Q: What does r²SCAN+rVV10 give for RbKHg2As2 [P-3m1]?
A: The average on-site force constant of Rb is 28 N/m, the average on-site force constant of K is 29 N/m, the average on-site force constant of Hg is 74 N/m and the average on-site force constant of As is 90 N/m.

Task: estimate the r2SCAN result for orthorhombic Ir₃Si₄ [Pnma].
Answer: average on-site force constant of Ir 267 N/m and average on-site force constant of Si 210 N/m

Q: What does r2SCAN give for hexagonal Mg₃In [P6₃/mmc]?
A: The average on-site force constant of Mg is 50 N/m and the average on-site force constant of In is 53 N/m.

Q: What does r²SCAN+rVV10 give for tetragonal AgCd₂InS₄ [I4̄2m]?
A: The average on-site force constant of Ag is 47 N/m, the average on-site force constant of Cd is 97 N/m, the average on-site force constant of In is 164 N/m and the average on-site force constant of S is 132 N/m.

Q: What does r2SCAN give for Y2MgZrO6 [P21/c]?
A: The average on-site force constant of Y is 221 N/m, the average on-site force constant of Mg is 167 N/m, the average on-site force constant of Zr is 398 N/m and the average on-site force constant of O is 181 N/m.

Q: What does r²SCAN+U give for monoclinic Ag₂NiInF₈ [P2/m]?
A: The average on-site force constant of Ag is 123 N/m, the average on-site force constant of Ni is 222 N/m, the average on-site force constant of In is 305 N/m and the average on-site force constant of F is 94 N/m.

Task: estimate the r2SCAN result for tetragonal KSi [I4₁/acd].
Answer: average on-site force constant of K 26 N/m and average on-site force constant of Si 122 N/m

Q: What does r2SCAN give for hexagonal LiCdBO₃ [P6̄]?
A: The average on-site force constant of Li is 80 N/m, the average on-site force constant of Cd is 149 N/m, the average on-site force constant of B is 606 N/m and the average on-site force constant of O is 305 N/m.

Task: estimate the r2SCAN result for tetragonal Rb₂UO₄ [I4/mmm].
Answer: average on-site force constant of Rb 40 N/m, average on-site force constant of U 648 N/m and average on-site force constant of O 141 N/m

Q: What does r2SCAN give for rhombohedral La₄Ce₃YN₈ [R3̄m]?
A: The average on-site force constant of La is 138 N/m, the average on-site force constant of Ce is 170 N/m, the average on-site force constant of Y is 151 N/m and the average on-site force constant of N is 69 N/m.

Q: What does r²SCAN+rVV10 give for orthorhombic CaSn₄Te₅ [Immm]?
A: The average on-site force constant of Ca is 60 N/m, the average on-site force constant of Sn is 41 N/m and the average on-site force constant of Te is 58 N/m.

Q: What does r2SCAN give for orthorhombic TlSrVO₄ [P2₁2₁2₁]?
A: The average on-site force constant of Tl is 48 N/m, the average on-site force constant of Sr is 90 N/m, the average on-site force constant of V is 781 N/m and the average on-site force constant of O is 209 N/m.

Q: What does r2SCAN give for Sr2Fe3O3Se2 [Pbam]?
A: The average on-site force constant of Sr is 96 N/m, the average on-site force constant of Fe is 118 N/m, the average on-site force constant of O is 128 N/m and the average on-site force constant of Se is 102 N/m.

Task: estimate the r2SCAN result for orthorhombic Cu₂ZnGeTe₂S₂ [Fmm2].
Answer: average on-site force constant of Cu 66 N/m, average on-site force constant of Zn 79 N/m, average on-site force constant of Ge 173 N/m, average on-site force constant of Te 139 N/m and average on-site force constant of S 124 N/m

Task: estimate the r²SCAN+rVV10 result for SrCuSb [P63/mmc].
Answer: average on-site force constant of Sr 64 N/m, average on-site force constant of Cu 69 N/m and average on-site force constant of Sb 117 N/m

Task: estimate the r²SCAN+U result for monoclinic Ni(VO)₂(PO₄)₂ [P2₁/c].
Answer: average on-site force constant of Ni 205 N/m, average on-site force constant of V 492 N/m, average on-site force constant of P 977 N/m and average on-site force constant of O 338 N/m

Task: estimate the r²SCAN+rVV10 result for sulvanite Cu₃NbTe₄ [P4̄3m].
Answer: average on-site force constant of Cu 81 N/m, average on-site force constant of Nb 276 N/m and average on-site force constant of Te 138 N/m

Task: estimate the r2SCAN result for BaAgCrSe3 [P21/m].
Answer: average on-site force constant of Ag 69 N/m, average on-site force constant of Ba 60 N/m, average on-site force constant of Cr 120 N/m and average on-site force constant of Se 94 N/m

Task: estimate the r²SCAN+U result for tetragonal ZnMnSnO₄ [P4₁22].
Answer: average on-site force constant of Zn 140 N/m, average on-site force constant of Mn 155 N/m, average on-site force constant of Sn 428 N/m and average on-site force constant of O 195 N/m

Q: What does r2SCAN give for stannite-type Cu₂ZnSiSe₄?
A: The average on-site force constant of Cu is 69 N/m, the average on-site force constant of Zn is 87 N/m, the average on-site force constant of Si is 216 N/m and the average on-site force constant of Se is 150 N/m.

Q: What does r2SCAN give for orthorhombic Sr₂PdH₄ [Pnma]?
A: The average on-site force constant of Sr is 74 N/m, the average on-site force constant of Pd is 122 N/m and the average on-site force constant of H is 47 N/m.

Q: What does r²SCAN+rVV10 give for tetragonal CuInGeSe₄ [I4̄]?
A: The average on-site force constant of Cu is 67 N/m, the average on-site force constant of In is 139 N/m, the average on-site force constant of Ge is 203 N/m and the average on-site force constant of Se is 128 N/m.

Task: estimate the r2SCAN result for monoclinic Ba₂Zn₂As₂O [C2/m].
Answer: average on-site force constant of Ba 67 N/m, average on-site force constant of Zn 92 N/m, average on-site force constant of As 105 N/m and average on-site force constant of O 80 N/m

Task: estimate the r2SCAN result for orthorhombic Cu₂SiSe₃ [Cmc2₁].
Answer: average on-site force constant of Cu 65 N/m, average on-site force constant of Si 209 N/m and average on-site force constant of Se 150 N/m

Task: estimate the r²SCAN+rVV10 result for triclinic Al₂Si₄O₁₀(O₂) [P1̄].
Answer: average on-site force constant of Al 381 N/m, average on-site force constant of Si 776 N/m and average on-site force constant of O 372 N/m

Q: What does r2SCAN give for tetragonal AgBiMo₂O₈ [I4̄]?
A: The average on-site force constant of Ag is 53 N/m, the average on-site force constant of Bi is 111 N/m, the average on-site force constant of Mo is 855 N/m and the average on-site force constant of O is 222 N/m.

Q: What does r2SCAN give for BaY2CuO5 [Pnma]?
A: The average on-site force constant of Ba is 95 N/m, the average on-site force constant of Y is 240 N/m, the average on-site force constant of Cu is 209 N/m and the average on-site force constant of O is 146 N/m.

Task: estimate the r2SCAN result for monoclinic Na₃GaB₄O₉ [P2₁/m].
Answer: average on-site force constant of Na 58 N/m, average on-site force constant of Ga 393 N/m, average on-site force constant of B 588 N/m and average on-site force constant of O 382 N/m

Task: estimate the r²SCAN+rVV10 result for monoclinic CdSnSbP [Cc].
Answer: average on-site force constant of Cd 86 N/m, average on-site force constant of Sn 156 N/m, average on-site force constant of Sb 130 N/m and average on-site force constant of P 149 N/m

Q: What does r2SCAN give for tetragonal AgSiBO₄ [I4̄]?
A: The average on-site force constant of Ag is 76 N/m, the average on-site force constant of Si is 721 N/m, the average on-site force constant of B is 446 N/m and the average on-site force constant of O is 372 N/m.

Task: estimate the r2SCAN result for tetragonal TiSn₂O₄ [P4₂/mbc].
Answer: average on-site force constant of Ti 287 N/m, average on-site force constant of Sn 175 N/m and average on-site force constant of O 173 N/m

Q: What does r2SCAN give for Ag(O2)F [C2221]?
A: The average on-site force constant of Ag is 84 N/m, the average on-site force constant of O is 319 N/m and the average on-site force constant of F is 60 N/m.